Calculated properties

| compound | symmetry | case | functional | result |
|---|---|---|---|---|
| LaCuHf2N4 | Cmcm | - | r²SCAN+SOC | electron effective mass 0.61 electron masses |
| TaAu2Cu | - | (110) film, about 8 Å thick | r2SCAN meta-GGA | calculated band gap 0.00 eV |
| Ba2Bi | I4/mmm | (100) surface, 10.4 Å thick film | DFT (PBEsol) | density of states within about 0.2 eV of the Fermi level 0.703 states/eV per atom |
| LaRu2Ge2 | I4/mmm | (100) surface, 8.5 Å thick film | DFT (PBEsol) | work function 4.24 eV |
| CaBiO2I | I4mm | (100) surface, 6.0 Å thick film | r2SCAN meta-GGA | ionization energy 4.22 eV |
| Hf2Co6B | - | (111) thin film, thickness ≈ 9 Å, indices referred to the ordered cell, Ir substituted for the outermost Co | HSE06 hybrid DFT | magnetic moment 0.39 μB per atom |
| RbCaBrI2 | P21/m | - | r²SCAN+SOC | calculated smallest direct gap 4.161 eV |
| Ca4Al2N | - | (110) film, about 8 Å thick (on the ordered crystal's own axes), with Mg for the outermost Ca | DFT (PBEsol) | density of states within about 0.2 eV of the Fermi level 0.547 states/eV per atom |
| CaPd7 | Fm-3m | neutral Ca vacancy (VCa), Pd-rich environment, 32 atoms per supercell | DFT (PBEsol) | formation energy 1.19 eV |
| Nb2Mo2C3 | C2/m | Sc incorporated on the Nb sublattice (ScNb), substitution level 1/8 | r2SCAN meta-GGA | lattice constant a 10.43 Å; lattice constant b 3.120 Å; lattice constant c 5.380 Å; mean distance from the doped site to its 5 nearest neighbours 2.269 Å; change in volume per atom 0.504 % |
| Ti2CoGa | P4/mmm | (110) surface, 7.8 Å thick film | AM05 | calculated band gap 0.00 eV |
| Ga3Al4PAs6 | Cm | Cd incorporated on the Ga sublattice (CdGa) (next to 2 As and 2 P), substitution level 1/6 | MACE-MPA-0 (machine-learned potential) | substitution energy 0.78 eV |